Q: What does PET-MAD-S 1.6 (machine-learned potential) give for In$_3$Ga$_3$PSb$_5$ (Pm, no. 6)?
A: The volume is 30.3 Å³ per atom.

Q: What does HSE06 hybrid DFT give for Au2InSn (P4/mmm)?
A: The density of states within about 0.2 eV of the Fermi level is 0.285 states/eV per atom, the elastic constant C11 is 84.58 GPa, the elastic constant C12 is 77.20 GPa, the elastic constant C13 is 64.14 GPa, the elastic constant C33 is 120.8 GPa and the elastic constant C44 is -1.35 GPa.